| formula | space group | system | method | result |
|---|---|---|---|---|
| NiTi₂As₂ | #194 | - | r2SCAN | calculated energy band gap 0.00 eV |
| C₁₄H₁₀CdN₂O₅ | #13 | - | r²SCAN+rVV10 | electron effective mass along b 3.7 m_0; electron effective mass along c 8.2 m_0 |
| BaSb₂Te₄ | #43 | - | r²SCAN+rVV10 | volume per atom 36.4 Å³/atom |
| K2MgRh2O6 | R-3 | - | r2SCAN | magnetic moment per atom 0.18 μ_B/atom |
| Sr3LaZnRuO8 | Amm2 | - | r²SCAN shifted to the HSE06 gap | calculated offset of the absorption onset above the band gap 0.13 eV; optical absorption edge at 10 μm⁻¹ (direct transitions only) 2.93 eV; coefficient of direct absorption for 589 nm light 0.00 per μm; maximum theoretical PV efficiency for a 0.5-micrometer-thick absorber (direct absorption only) 8.7 % |
| IrRb₃F₇ | #8 | - | r2SCAN | avg. Bader charge (Rb) 0.91 e; avg. Bader charge (Ir) 2.14 e; avg. Bader charge (F) -0.70 e |
| InCd₂BiO₆ | #146 | - | r2SCAN | volume per atom 13.6 Å³/atom |
| Ir₃Rh₃Zr₂ | #47 | - | r2SCAN | ⟨V_Bader⟩(Zr) 11.3 Å³; ⟨V_Bader⟩(Rh) 15.6 Å³; ⟨V_Bader⟩(Ir) 17.8 Å³ |
| FeMnBaF₇ | #9 | - | r²SCAN+U shifted to the HSE06 gap | n (λ = 589 nm, E at 8° to c) 1.58; refractive index for 589 nm light polarised parallel to the b-axis 1.61; refractive index nearly perpendicular to (100) at a wavelength of 589 nm 1.63 |
| CeB₂O₄Cl | #2 | - | r²SCAN+U shifted to the HSE06 gap | refractive index n (λ → ∞) 1.72; optical dielectric constant 2.95; n at 589 nm 1.73; zero-frequency electronic birefringence Δn(0) 0.039; refractive-index anisotropy at 589 nm 0.039; reciprocal dispersive power 68 |
| Pd₃IrY₂Ge₄ | #99 | - | r2SCAN | density of states at the Fermi level with spin-orbit coupling 0.48 per eV per atom |
| NpK₄S₅ | #87 | - | r²SCAN+rVV10 | conduction-band effective mass 3.60 m_0 |
| CaMn2AsN | Cmcm | - | r2SCAN | calculated direct-gap volume deformation potential aV 4.39 eV; d ln M/d ln V 0.75; K 72.6 GPa |
| BaScOsO6 | P312 | 189Os Mössbauer spectrum | r2SCAN | Os Mössbauer isomer shift with respect to the ¹⁸⁹Ir source -1.83 mm/s |
| GaAuBa₂N | #11 | - | r²SCAN+rVV10 | partial DOS of Ba 5d states at EF per eV and Ba atom 0.41; partial DOS of Au 5d states at EF per eV and Au atom 0.049; partial DOS of Ga 4s states at EF per eV and Ga atom 0.068; partial DOS of Ga 4p states at EF per eV and Ga atom 0.39; partial DOS of N 2p states at EF per eV and N atom 0.24 |
| CsPrMo2O8 | Pccm | - | r2SCAN | hole eff. mass (c direction) 1.3 m_0; hole effective mass along a 17 m_0 |